Computed values

With RPBE//rev-vdW-DF2, we obtain for the reaction Ru(chd)(CO)3* → Ru(chd)(CO)2* + CO* on Ru(10-15) (chd: 1,3-cyclohexadiene) (remark: it probably has a faster way to split) a reaction barrier measured from the adsorbed reactant of 0.05 eV and an E_TS − E(gas-phase reactant) of -1.30 eV. With DFT-r2SCAN, we obtain for the Zr-F pair (Zr_Si–F_O) in alpha-quartz SiO₂ (charge +1, atom: F with 1 Si at 1.59 Å, part of the defect) a ground-state q_Bader(F) of -0.84 e.